First-principles data

[r²SCAN] tetragonal Ca3W2N6 (I4/mmm, tetragonal) (remark: without LO-TO splitting): highest zone-center phonon frequency = 941 cm-1